amorphous InGaZnO4 (cooled at 270 K/ps), H atom (neighbours Zn at 1.69 Å (which has 4 O), In at 1.94 Å (5 O); nearest O at 2.39 and 2.48 Å) at an O vacancy with one H 3.0 Å away (charge 0; as H on metal; the missing O was bonded to 1 In, 1 Ga and 1 Zn; the metals nearest to the vacant site are Zn at 1.7 Å, In at 2.1 Å, Ga at 2.5 Å, Zn at 3.2 Å and Zn at 3.5 Å) | DFT (r2SCAN) (remark: not checked against measurements; a learned potential made the glass; this form is never the stable one in HSE06) | ¹H a_iso 10.5 MHz | ¹H hyperfine coupling tensor principal component (smallest in magnitude) 9.6 MHz | middle eigenvalue of the ¹H hyperfine matrix (ordered by magnitude) 9.7 MHz | principal ¹H hyperfine coupling constant of greatest magnitude 12.2 MHz